DFT results

Compound & Space group & System & Method & Work function Φ [eV] \\
\hline
Pt₈Fe₂Mn & C2/m & (100) facet, 13.3 Å slab & r2SCAN+rVV10 & 4.62 \\
HfCu2In & - & (110) film, about 9 Å thick, with Au for the outermost Cu & rev-vdW-DF2 & 5.00 \\
ZrInTe & I4/mmm & (100) surface, 8.0 Å film & DFT (r2SCAN) & 4.41 \\
In₅NiPd₄ & P4/mmm & (101) facet, 12.6 Å slab & DFT (r2SCAN) & 4.41 \\
Cu₃Ag₂Co & P3̄m1 & (101̄0) facet, 9.2 Å slab & DFT-PBEsol & 4.53 \\
Zn₄Ni₂Y & - & (100)-oriented slab, approximately 10 Å thick, indexed in the unit cell of the ordered structure & DFT-PBEsol & 4.11 \\
PtTe & P42/mmc & (101) surface, 3.4 Å film & DFT (r2SCAN) & 5.70 \\
NiCo₂ & I4₁/amd & (001) facet, 15.5 Å slab & BEEF-vdW & 4.83 \\
CoZr₂Sc & Pnma & (100) facet, 12.3 Å slab & DFT (LDA) & 3.72 \\
Pd4Au3 & - & (001) film, about 10 Å thick ({110} on the underlying cubic axes) & DFT-PBEsol & 4.87 \\
Ag2CuIn4 & C2/m & (001) surface, 10.8 Å film & hybrid DFT (HSE06) & 3.96 \\
VMo2 & I4/mmm & (001) surface, 9.2 Å film & HISS & 4.02 \\
CuNiYSi₂ & I4̄m2 & (100) facet, 11.8 Å slab & HSE03 & 4.28 \\
Ir₅Ti₄Sc & P4/mmm & (110) facet, 8.3 Å slab & hybrid DFT (HSE06) & 4.44 \\
L12 Rh₃Ta & Pm3̄m & (111) facet, 8.9 Å slab & optB88-vdW & 5.27 \\
MoIr2 & I41/amd & (001) surface, 11.5 Å film & DFT (r2SCAN) & 5.07 \\